crystal; system; functional; remark; adsorption energy before reaction (negative if bound) [eV]; reaction energy (from the separated reactants to the separated products) [eV]; reaction energy (from the separated reactants to the separated products, at the best site found) [eV]; reaction energy (from the separated reactants to the adsorbed products, before desorption) [eV]; desorption energy of the gaseous product [eV]
α-cristobalite SiO2(101) with 4.9 single silanols per nm²; "reaction O-Ta(NtBu)(NMe2)2* + NH3 → O-Ta(NtBu)(NH2)(NMe2)* + HNMe2 (co-reactant's ligand exchange; following O-H* + Ta(NtBu)(NMe2)3 → O-Ta(NtBu)(NMe2)2* + HNMe2; the grafted Ta is bonded to one O of the surface), 1.63 nm² cell"; rev-vdW-DF2//r2SCAN+rVV10; not checked against measurements; -0.65; 0.21; 0.13; -0.37; 0.57